First-principles data

* Si at the Σ19 (331)[1-10] symmetric tilt grain boundary in fcc Al, 1.15 solute atoms per nm²: r²SCAN (remark: this method missed its lab check) strongest-binding-site segregation energy, relative to the most stable site in bulk Al (negative if bound) -0.34 eV